With DFT (r2SCAN), we obtain for CaSn<sub>8</sub> [R-3m] a net magnetic moment μ of 0.0 μ_B/atom.
With DFT (r2SCAN), we obtain for SnV<sub>6</sub>Zn [R-3m] a ΔE<sub>f</sub> of -0.1 eV per atom.
Calculations on CdCs<sub>2</sub>I<sub>6</sub>Sr(12-1) surface [P2<sub>1</sub>/c] with r2SCAN+rVV10 (remark: perhaps lowered by a distortion) yield a surface energy γ of 0.2 J m⁻².
With r2SCAN+DMFT at 600 K with a fixed double counting, we obtain for Fe<sub>3</sub>Zn [Fm-3m] (double counting: fixed, bands: r2scan, kelvin: 600) a magnetic-ion character at the poorer band edge in DMFT, set to 0 if gapless or if a wide band determines the gap of 0.00 % and a mean persistent Fe moment (DMFT) of 1.44 μB.
Calculations on RbTe<sub>2</sub>Ti [C2/m] with DFT (r2SCAN) (remark: the magnetic order is undecided) yield a maximum local moment m<sub>max</sub> of 0.90 μB, a saturation magnetic polarisation J<sub>s</sub> of 0.00 T and a ferromagnetic stabilization energy relative to the lowest competing magnetic order of -1 meV per magnetic atom.
Calculations on strontium difluoride (SrF<sub>2</sub>) [P6<sub>3</sub>mc] with hybrid DFT (HSE06) yield a theoretical band gap of 8.6 eV.
Calculations on FeGe<sub>4</sub>Pd<sub>3</sub> [Pm] with DFT-PBEsol (remark: the magnetic order is undecided) yield a maximum local moment m<sub>max</sub> of 1.04 μB, a saturation magnetic polarisation J<sub>s</sub> of 0.00 T, an absolute spin polarisation at the Fermi level of 0.00 % and a ferromagnetic stabilization energy relative to the lowest competing magnetic order of -3 meV per magnetic atom.
Calculations on Mn<sub>5</sub>Nb<sub>2</sub>Ti<sub>3</sub> [C2/m] with DFT (r2SCAN) yield a theoretical band gap of 0.0 eV.
Calculations on B<sub>2</sub>FeO<sub>6</sub>V [P2<sub>1</sub>/c] with r2SCAN+U yield a volume per atom of 9 Å³/atom.
Calculations on CuIn<sub>5</sub>Sr [P4mm] (spin-paired calculation) with DFT (r2SCAN) yield a crystallographic density D<sub>x</sub> of 6.74 g/cm³, a cohesive energy E<sub>c</sub> of 2.81 eV per atom and a total density of states (TDOS) at E<sub>F</sub> of 0.253 per eV per atom.
Calculations on Mg<sub>5</sub>N<sub>12</sub>Ti<sub>4</sub>V<sub>2</sub>Zn [C2/m] with DFT (r2SCAN) yield a volume per atom of 10 Å³/atom.
Calculations on Fe<sub>2</sub>Ge<sub>2</sub>Zr [I4/mmm] (double counting: fixed, bands: r2scan, kelvin: 600) with r2SCAN+DMFT at 600 K with a fixed double counting yield a magnetic-ion character at the poorer band edge in DMFT, set to 0 if gapless or if a wide band determines the gap of 0.00 %.
Calculations on AuMnPTi [P2<sub>1</sub>/m] with r2SCAN+rVV10 yield a ΔE<sub>f</sub> of -0.8 eV per atom.
Calculations on pyrolusite (manganese(IV) oxide) (double counting: following, bands: pbesol, kelvin: 600) with PBEsol+DMFT at 600 K with no U on the anions yield a magnetic-ion character at the poorer band edge in DMFT, set to 0 if gapless or if a wide band determines the gap of 52 %.
With DFT (r2SCAN), we obtain for Hf<sub>2</sub>Li<sub>2</sub>N<sub>5</sub>Nb [P-1] (spin-paired calculation) a volume per atom of 11 Å³/atom.
With DFT (r2SCAN), we obtain for Be<sub>2</sub>GeN<sub>2</sub>O [P6<sub>3</sub>mc] a crystallographic density D<sub>x</sub> of 4.37 g/cm³, an E<sub>hull</sub> (compound itself excluded from the hull) of 69 meV per atom and a cohesive energy E<sub>c</sub> of 5.42 eV per atom.